Computed values

Within r2SCAN+rVV10, a free-standing (010) slab of monoclinic (P21/c) ZrO2 with 6 cation layers (equilibrium in-plane lattice, per-area values based on the as-cut area, adsorbate-free) (remark: not checked against measurements; the k-mesh can miss a band edge) is found to have a mean IE of the two faces of 8.21 eV, an electron affinity E_vac − E_C (avg. of both sides) of 4.17 eV and a calculated electronic band gap (counting any surface states) of 4.04 eV.

a free-standing (001) slab of monoclinic (P21/c) Hf0.5Zr0.5O2 with 6 cation layers (hafnium and zirconium occupying alternate planes, 2 H2O added to each face of the 27 Å² cell) was studied in HSE06 on r2SCAN+rVV10 geometries (remark: not checked against measurements; sensitive to the arrangement of H; the k-mesh can miss a band edge), where its ionization potential (IP) at the face with the higher vacuum level equals 7.23 eV, its ionisation potential referenced to the lower of the two faces' vacuum levels equals 6.98 eV, its electron affinity of the surface with the higher vacuum level equals 1.76 eV, its electron affinity of the surface with the lower vacuum level equals 1.51 eV and its calculated electronic band gap (counting any surface states) equals 5.47 eV.

Within one-shot HSE06 on r2SCAN+rVV10 orbitals and geometries, a free-standing (011) slab of monoclinic (P21/c) HfO2 with 8 cation layers (with 3 adsorbed HF per face in a 37 Å² surface unit cell) (remark: this method missed its lab check; sensitive to the arrangement of H; the k-mesh can miss a band edge) is found to have an IP (bulk VBM, average of both sides) of 8.56 eV.